Computed values

4-layer stack of BN in Ab Bc Cb Bc stacking, registry given bottom first, anions in caps by rev-vdW-DF2 (remark: not checked against measurements; this method probably binds layers somewhat too strongly) → binding energy per interface between layers 21.03 meV/Å²